First-principles data

1. Mn2ScZrS6 [R3]: r2SCAN meta-GGA net magnetic moment μ 0.90 μB per atom
2. K2ReF7 [C2/c]: r2SCAN meta-GGA formation energy relative to the convex hull 30 meV atom⁻¹, cohesive energy E$_{c}$ 4.28 eV/atom, density 4.30 g/cm³, E$_{form}$ (SOC) -2.733 eV/atom
3. Sn$_{3}$Ta$_{4}$Sc$_{2}$C$_{3}$ [C2/c]: r2SCAN meta-GGA calculated band gap 0.00 eV
4. AlMn$_{4}$Hf [F-43m]: r2SCAN meta-GGA occupation n_5d per Hf atom 3.3, Hf 5d-band center vs. E$_{F}$ (occupied states) -2.24 eV, occupation n_3d per Mn atom 5.8, Mn 3d-band center vs. E$_{F}$ (occupied states) -2.29 eV, occupation n_3p per Al atom 2.6, Al 3p-band center vs. E$_{F}$ (occupied states) -3.29 eV
5. Ga$_{4}$AuAg [P4/mmm]: r2SCAN meta-GGA silver 4d density of states at the Fermi energy per eV per silver atom 0.055, gold 5d density of states at the Fermi energy per eV per gold atom 0.083, gallium 4s density of states at the Fermi energy per eV per gallium atom 0.082, gallium 4p density of states at the Fermi energy per eV per gallium atom 0.29
6. C$_{8}$H$_{14}$Br$_{2}$N$_{2}$O$_{2}$ [P2$_{1}$/c]: r²SCAN+rVV10 occupation n_2p per N atom 3.7, centroid of the occupied N 2p PDOS (E$_{VBM}$ = 0) -4.74 eV, occupation n_4p per Br atom 5.1, centroid of the occupied Br 4p PDOS (E$_{VBM}$ = 0) -1.41 eV
7. Ni$_{4}$TiZrHfAs$_{4}$ [Pm]: r2SCAN meta-GGA electronic density of states N(E$_{F}$) with SO coupling 0.20 per eV per atom
8. C$_{9}$H$_{9}$BrCuN$_{5}$ [P-1]: r²SCAN+rVV10 main component V$_{zz}$ of the EFG tensor at Cu -4.54 ×10²¹ V/m², (V$_{xx}$ − V$_{yy}$)/V$_{zz}$ at the Cu site 0.93, Cu quadrupolar coupling magnitude 24.2 MHz, highest Cu NQR frequency 13.7 MHz, main component V$_{zz}$ of the EFG tensor at Br 19.1 ×10²¹ V/m², (V$_{xx}$ − V$_{yy}$)/V$_{zz}$ at the Br site 0.19
9. C$_{15}$H$_{14}$FNO$_{2}$ [C2]: r²SCAN+rVV10 shifted to the HSE06 gap index of refraction at 20° to the a-axis for a wavelength of 589 nm 1.72, n (E ∥ b, λ = 589 nm) 1.82, principal index of refraction at λ = 589 nm with vibration direction 46° from c 1.96
10. Sc4Ni7Ge6 [Im-3m]: r2SCAN meta-GGA scandium 3d density of states at the Fermi energy per eV per scandium atom 0.78, nickel 3d density of states at the Fermi energy per eV per nickel atom 0.77, germanium 4s density of states at the Fermi energy per eV per germanium atom 0.053, germanium 4p density of states at the Fermi energy per eV per germanium atom 0.37
11. PuCrTlO$_{6}$ [P-31c]: r2SCAN meta-GGA electron band mass 23.00 m_0
12. TaZnO$_{3}$ [P-1]: r2SCAN meta-GGA electron effective mass m$_{n}$* (density of states) 1.1 m_0, effective density of states in the conduction band at room temperature 3e+19 cm^-3, CB1–CB2 separation 0.30 eV, effective mass (holes) 0.98 m_0, hole density-of-states effective mass 2.1 m_0, N$_{v}$ at room temperature 7.9e+19 cm^-3